{"formula": "RbH2PO3S", "sg": "Cm", "xc": "MACE-MPA-0 (machine-learned potential)", "lowest optical-branch frequency at the BZ center (negative for an imaginary mode) [cm-1]": 64.97}
{"formula": "D022 Pd3In", "case": "uniaxial strain ε = +0.75% along [110]", "xc": "PBEsol", "remark": "without LO-TO splitting", "highest Γ-point phonon frequency [cm-1]": 207}
{"formula": "Ti2GaN", "sg": "R-3m", "case": "at 20 GPa", "xc": "PBEsol", "cell volume per atom [Å³ per atom]": 11.5}
{"formula": "RbK2ScCl6", "sg": "R-3", "case": "uniaxial strain ε = +0.5% along [11-20]", "xc": "r2SCAN+D3(BJ)", "static εr": 5.6}
{"formula": "LaScSe2", "sg": "R-3m", "case": "on the lattice of YScSe2", "xc": "PBEsol", "N(E) within ~0.2 eV of EF [states/eV per atom]": 0.533, "average vF [10⁵ m/s]": 6.087, "intraband plasma frequency ωp (isotropic average) [eV]": 5.500, "unscreened plasma energy in the basal plane [eV]": 5.330, "intraband plasma frequency ωp (E ∥ c) [eV]": 5.826, "ρ0λ averaged over transport directions [10⁻¹⁶ Ω m²]": 11.72}
{"formula": "YRhPtPd", "sg": "Pmmm", "xc": "r2SCAN+SOC", "E_f [eV atom⁻¹]": -0.78}
{"formula": "Li4CuAsBrCl", "sg": "Imm2", "xc": "GW (G₀W₀@r2SCAN)", "computed smallest valence-to-conduction band gap at the same k-point [eV]": 2.143}
{"formula": "BiSbTe2Cl2", "sg": "Pm", "xc": "HSE06+D3", "computed electronic band gap [eV]": 1.77}
{"formula": "MgBeSe2", "sg": "I-42d", "xc": "r²SCAN", "effective mass of electrons [m_e]": 0.38}
{"formula": "ScNbO4", "sg": "Cmc2_1", "case": "+0.8% (001) biaxial strain", "xc": "r²SCAN", "cell volume per atom [Å³ per atom]": 12.8}
{"formula": "CuBi2CrO6", "sg": "C2/m", "xc": "r2SCAN+rVV10", "E_f [eV atom⁻¹]": -1.44}
{"formula": "HfNb2CN2", "sg": "I4mm", "xc": "MACE-MPA-0 (machine-learned potential)", "compression modulus [GPa]": 297}
{"formula": "CaZnSi2", "sg": "R-3m", "case": "on the lattice of CaZnGa2", "xc": "PBEsol", "computed electronic band gap [eV]": 0.00}
{"formula": "Ca4Pt", "sg": "P2/m", "xc": "AM05+U", "N(E) within ~0.2 eV of EF [states/eV per atom]": 0.678}
{"formula": "Pd2Al3Sn", "sg": "Pn-3m", "xc": "r²SCAN", "cell volume per atom [Å³ per atom]": 18.4}
{"formula": "RuAl5", "sg": "Pmmm", "xc": "LDA", "N(E) within ~0.2 eV of EF [states/eV per atom]": 0.391}